Q: What does DFT-PBE give for the platinum cobalt nickel boride PtCoNi2B2 [Fmm2, No. 42]?
A: The ΔH_f is -0.17 eV per atom.

Task: estimate the DFT (LDA) result for PdGeAs [F-43m, No. 216].
Answer: ΔH_f -0.22 eV per atom

Task: estimate the DFT-PBEsol result for the hafnium nickel silicide HfNiSi2 [Pmm2, No. 25].
Answer: ΔH_f -0.51 eV per atom

Task: estimate the DFT (r2SCAN) result for HfZr2TiN4 [Pmm2].
Answer: ΔH_f -1.96 eV per atom